Calculated properties

r2SCAN on HSE06 geometries run on wurtzite AlN [P63mc], Ir on Al's site, charge 0, spin 1, about C3v symmetry, nucleus: Al with 4 N at 1.88 to 1.91 Å, 2.96 Å from the atom with the most spin, mean of 3 alike (remark: the isotropic part lacks core polarization) finished: ²⁷Al isotropic hyperfine coupling constant = -2.58 MHz, axial part b of the aluminum-27 hyperfine interaction (A∥ = A_iso + 2b) = 0.61 MHz
HSE06+rVV10 on r2SCAN+rVV10 geometries run on one niobium atom on an unsupported 1T-SnS2 monolayer with two sulfur vacancies, one on each side, at the closest possible distance (remark: the same calculation in r2SCAN+rVV10 missed its lab check) finished: energy of the transition state for crossing the sheet, with the free atom as zero = -5.00 eV, energy at the top of the pass-through path measured from the adatom state on the pristine monolayer = 0.37 eV
DD-PBE0 on HSE06 geometries run on monoclinic hafnium(IV) oxide [P2_1/c], N-Zr pair (NO–ZrHf), charge 0, spin 1/2, on the O site with 3 Hf at a mean 2.08 Å, about C1 symmetry, nucleus: O with 1 Zr at 2.04 Å and 2 Hf at 2.05 to 2.15 Å, 2.79 Å from the atom with the most spin (remark: this charge is never the stable one) finished: ¹⁷O isotropic hyperfine coupling constant = -11.2 MHz, uniaxial hyperfine constant b of the oxygen-17 nucleus (A∥ = a + 2b) = -5.58 MHz, Voronoi spin population of the atom = 0.033 electrons
PBE0-D3(BJ) on r2SCAN+rVV10 geometries run on Nb2O5 (amorphous), reaction Nb-O + HF → Nb-F + H-O of one molecule with one Nb-O bond, a single typical 2 Å bond between the attacked Nb (bound to 6 O) and the leaving O (bound to 2 Nb, bond angle 163°) (remark: barely checked against measurements; a learned potential made the glass; other bonds change too; probably about 0.2 eV too low, to judge by coupled cluster on molecules; the search is unsure in glasses with a metal; includes the molecule's move from another atom, where it may react more easily; the attacked bond doesn't fully break) finished: barrier to reaction from the molecule's energetically most favourable state beside the bond = 1.18 eV
optB86b-vdW on r2SCAN geometries run on ZrB2 [P6/mmm], Sb migration by the vacancy mechanism, on Zr's site, paired with a vacancy of Zr (remark: not checked against measurements; may not be converged with the cell's size) finished: vacancy–solute binding energy, positive for attraction = 0.63 eV
DFT-r2SCAN run on beta-Ga2O3 [C2/m], F on O's site next to a vacancy of Ga, on the Ga site with 4 O neighbours at a mean 1.84 Å and the O site with 3 Ga neighbours at a mean 1.91 Å, net spin 2 μB at charge 0 and 1 μB at charge -1 (remark: the host also self-traps holes; from an extrapolated curve; such barriers missed their lab check, and real ones can be far lower) finished: hole capture barrier Eb (classical, CCD, initial charge state q = -1) = 0.02 eV, Eb (Marcus), hole capture, q = -1 = 0.05 eV
ωB97M-V/SMD//B3LYP-D4 run on Ge–Ge bond breaking in GeH(GeH3)(OH)–GeH3 by neutral HF accompanied by H3O⁺ in aqueous medium, a molecular model of germanium, 3 additional explicit water molecules, 1 M preassociated etchant, associative pathway (remark: this method missed its lab check) finished: relative electronic energy of the pre-reactive complex (separated reactants set to zero) = -54.6 kJ/mol, ΔE_elec of TS1 (Ge–F formation, H transfer) vs. separated reactants = -47.7 kJ/mol, Eel(INT1, adduct) − Eel(separated reactants) = -62.6 kJ/mol, second-transition-state electronic energy ΔE measured from the isolated reactants (Ge–Ge bond scission) = 78.2 kJ/mol, E_elec rel. to isolated reactants (2nd intermediate, bond broken, new group on centre) = 84.3 kJ/mol, electronic energy of the third saddle point (H transfer) relative to the separated-reactant limit = 84.7 kJ/mol
r2SCAN+rVV10 run on zero-bias junction of FE HfO2(001) (Pca2_1) with Ti-terminated TiN(111) on both sides, 8 cation planes thick, rock-salt TiN strained to fit the film, abrupt single-domain model, polarization counted from cubic fluorite, with 1/2 O added for each outermost cation at its top interface, polarized away from the top interface, at the interface that the polarization points toward (remark: not checked against measurements) finished: interfacial separation (outermost film cations to first electrode plane) = 2.59 angstrom, vertical buckling in the electrode's terminating layer at the interface = 0.26 angstrom, areal Bader charge density of the nearer half of the electrode = 4.06 e/nm², average Bader charge per O atom in the film's outermost O layer = -1.34 e, greatest out-of-plane protrusion of the film's O atoms past its interfacial cation layer = 1.38 angstrom